According to DFT-PBEsol, Mn2IrIn in F-43m (remark: not the ground state) has a magnetic moment of 1.83 μB/atom.